DFT results

Task: estimate the PET-OMAD-S (machine-learned potential) result for TiNbAl6 [Cmme] (at 8 GPa).
Answer: volume 14.7 Å³ per atom